First-principles data

| crystal | symmetry | case | functional | remark | harmonic wavenumber [cm-1] |
|---|---|---|---|---|---|
| α-quartz SiO2 | P3221 | interstitial H next to interstitial O, charge 0, C1 symmetry, local vibrational mode: the 2nd highest of 2, a bend or wag of H across its bond to O, in a phonon gap | HSE06 at r2SCAN's lattice | its lab check passed, but had no case like this | 993 |